## PdAs₂F₈ (No. 12)
r²SCAN+rVV10 results
shortest As–F distance: 1.73 angstrom
shortest Pd–F distance: 2.01 angstrom

## AgV4Te8 (F-43m)
r²SCAN+rVV10 results
site-resolved magnetic moment (V): 1.81 Bohr magnetons